Ba₂LaRuS₂O₄ in I4/mmm, No. 139 by r2SCAN meta-GGA (remark: not the ground state) → heat of formation -2.17 eV/atom
ThZn₄ in I4/mmm, No. 139 by HSE06 hybrid DFT (remark: doubtful: it includes the strain energy of another functional's geometry) → heat of formation -0.31 eV/atom
Co₄NiCu₂ in C2/m, No. 12 by r2SCAN meta-GGA → heat of formation 0.07 eV/atom
Zr₃RhPd₂Al₃ in P6̄2m, No. 189 by HSE06 hybrid DFT (remark: doubtful: it includes the strain energy of another functional's geometry) → heat of formation -0.94 eV/atom